Simulation summary

Within r²SCAN, a substitutionally disordered alloy of CuGa(S₁₋ₓSeₓ)₂ (x = 0.25) [I-42d, #122] is found to have a mixing energy of 5.8 meV/atom, an interaction parameter of 0.062 eV per shared site, a density of 4.74 g/cm³ and a volume above Vegard's law of -0.1 %.
Within r²SCAN+U, a substitutionally disordered alloy of Ba₂V₀.₇₅Fe₀.₂₅O₄ [P2₁/c, #14] is found to have a mixing energy of -66.1 meV/atom, an interaction parameter of -2.469 eV per shared site, a density of 5.34 g/cm³ and a volume above Vegard's law of 0.8 %.
Within r²SCAN+U, a substitutionally disordered alloy of LuVₓNi₁₋ₓO₃ (x = 0.75) [Pnma, #62] is found to have a mixing energy of -54.6 meV/atom, an interaction parameter of -1.456 eV per shared site, a net spin moment of 0.35 μB/atom, a density of 8.47 g/cm³ and a volume above Vegard's law of 0.4 %.
A substitutionally disordered alloy of FeₓMn₁₋ₓSi (x = 0.25) [P2₁3, #198] was studied in r²SCAN, where its mixing energy equals 3.7 meV/atom, its interaction parameter equals 0.039 eV per shared site, its net spin moment equals 0.90 μB/atom, its density equals 5.97 g/cm³ and its volume above Vegard's law equals -0.2 %.
A random alloy of Bi1.5La0.5O2Te [I4/mmm] was studied in r²SCAN, where its mixing energy equals 5.4 meV/atom, its interaction parameter equals 0.072 eV per shared site, its density equals 8.63 g/cm³ and its volume above Vegard's law equals 0.1 %.
A substitutionally disordered alloy of Pd₃Si₀.₇₅P₀.₂₅ [Pnma, #62] was studied in r²SCAN, where its mixing energy equals -0.9 meV/atom, its interaction parameter equals -0.020 eV per shared site, its density equals 9.93 g/cm³ and its volume above Vegard's law equals 0.1 %.
Within r²SCAN, a substitutionally disordered alloy of InₓV₁₋ₓN (x = 0.875) [P6₃mc, #186] is found to have a mixing energy of 62.6 meV/atom, an interaction parameter of 1.145 eV per shared site, a density of 6.64 g/cm³ and a volume above Vegard's law of 1.7 %.
A substitutionally disordered alloy of ZnₓCa₁₋ₓSe (x = 0.933) [F-43m, #216] was studied in r²SCAN, where its mixing energy equals 19.2 meV/atom, its interaction parameter equals 0.618 eV per shared site, its density equals 5.06 g/cm³ and its volume above Vegard's law equals -0.2 %.
Within r²SCAN, a substitutionally disordered alloy of RuₓFe₁₋ₓAl₆ (x = 0.75) [Cmcm, #63] is found to have a mixing energy of 1.4 meV/atom, an interaction parameter of 0.051 eV per shared site, a density of 3.90 g/cm³ and a volume above Vegard's law of 0.1 %.
A random alloy of Pb0.75Rh0.25O2 [P42/mnm] was studied in r²SCAN, where its mixing energy equals 47.4 meV/atom, its interaction parameter equals 0.758 eV per shared site, its net spin moment equals 0.09 μB/atom, its density equals 8.95 g/cm³ and its volume above Vegard's law equals 0.5 %.
Within r²SCAN, a substitutionally disordered alloy of BaₓSr₁₋ₓMoO₄ (x = 0.65) [I4₁/a, #88] is found to have a mixing energy of 6.0 meV/atom, an interaction parameter of 0.157 eV per shared site, a density of 4.84 g/cm³ and a volume above Vegard's law of 0.0 %.
A substitutionally disordered alloy of SrₓBa₁₋ₓNbO₃ (x = 0.5) [Pm-3m, #221] was studied in r²SCAN, where its mixing energy equals 0.7 meV/atom, its interaction parameter equals 0.013 eV per shared site, its density equals 6.25 g/cm³ and its volume above Vegard's law equals -0.1 %.
Within r²SCAN+U, a substitutionally disordered alloy of Ni₂Si₀.₈₇₅Ge₀.₁₂₅O₄ [Fd-3m, #227] is found to have a mixing energy of 0.8 meV/atom, an interaction parameter of 0.052 eV per shared site, a net spin moment of 0.00 μB/atom, a density of 5.42 g/cm³ and a volume above Vegard's law of 0.0 %.
Within r²SCAN+rVV10, a substitutionally disordered alloy of PbₓAg₁₋ₓTe (x = 0.733) [Fm-3m, #225] is found to have a mixing energy of 55.4 meV/atom, an interaction parameter of 0.567 eV per shared site, a density of 8.16 g/cm³ and a volume above Vegard's law of 0.2 %.
Within r²SCAN+rVV10, a substitutionally disordered alloy of Mo(S₁₋ₓTeₓ)₂ (x = 0.0605) [R3m, #160] is found to have a mixing energy of 7.5 meV/atom, an interaction parameter of 0.198 eV per shared site, a density of 5.10 g/cm³ and a volume above Vegard's law of 1.0 %.
A substitutionally disordered alloy of Sc(Ru₁₋ₓMnₓ)₂ (x = 0.25) [P6₃/mmc, #194] was studied in r²SCAN, where its mixing energy equals -69.0 meV/atom, its interaction parameter equals -0.552 eV per shared site, its density equals 7.69 g/cm³ and its volume above Vegard's law equals -1.0 %.
Within r²SCAN, a substitutionally disordered alloy of CdₓMg₁₋ₓCN₂ (x = 0.233) [R-3m, #166] is found to have a mixing energy of 6.4 meV/atom, an interaction parameter of 0.143 eV per shared site, a density of 3.09 g/cm³ and a volume above Vegard's law of 0.1 %.
Within r²SCAN, a random alloy of Zn0.629Pb0.371Se [F-43m] (remark: The cell didn't keep the structure that is given, since its atoms moved up to 1.5 Å from their sites and it was strained by 8%, so its values are those of a distorted form) is found to have a mixing energy of 34.7 meV/atom, an interaction parameter of 0.298 eV per shared site, a density of 6.13 g/cm³ and a volume above Vegard's law of -5.0 %.
Within r²SCAN, a substitutionally disordered alloy of MnₓTi₁₋ₓB (x = 0.5) [Pnma, #62] is found to have a mixing energy of 44.9 meV/atom, an interaction parameter of 0.359 eV per shared site, a net spin moment of 0.50 μB/atom, a density of 5.42 g/cm³ and a volume above Vegard's law of 1.3 %.
Within r²SCAN, a substitutionally disordered alloy of WₓMo₁₋ₓSi₂ (x = 0.476) [I4/mmm, #139] is found to have a mixing energy of -0.9 meV/atom, an interaction parameter of -0.011 eV per shared site, a density of 8.02 g/cm³ and a volume above Vegard's law of 0.0 %.
Within r²SCAN, a random alloy of Ru0.25Re0.75 [P63/mmc] is found to have a mixing energy of -45.1 meV/atom, an interaction parameter of -0.241 eV per shared site, a density of 19.04 g/cm³ and a volume above Vegard's law of 0.0 %.
A random alloy of VNbO5 [C2/c] was studied in r²SCAN, where its mixing energy equals 14.6 meV/atom, its interaction parameter equals 0.205 eV per shared site, its density equals 4.75 g/cm³ and its volume above Vegard's law equals 0.7 %.
A substitutionally disordered alloy of Nb₃Te₀.₅Sb₀.₅ [Pm-3n, #223] was studied in r²SCAN, where its mixing energy equals -10.6 meV/atom, its interaction parameter equals -0.169 eV per shared site, its density equals 9.14 g/cm³ and its volume above Vegard's law equals -0.2 %.
Within r²SCAN, a substitutionally disordered alloy of Fe₂Mn₀.₇₅V₀.₂₅Al [I4/mmm, #139] (remark: The cell didn't keep the structure that is given, since it was strained by 11%, so its values are those of a distorted form) is found to have a mixing energy of 27.9 meV/atom, an interaction parameter of 0.594 eV per shared site, a density of 6.36 g/cm³ and a volume above Vegard's law of 3.0 %.